Formula; Space group; Method; Remark; Alloy formation enthalpy from the F4̄3m parent compounds LuNiSb and YNiSb [meV/atom]
Y3LuNi4Sb4; P-43m; PBE0; doubtful: it includes the strain energy of another functional's geometry; 1.213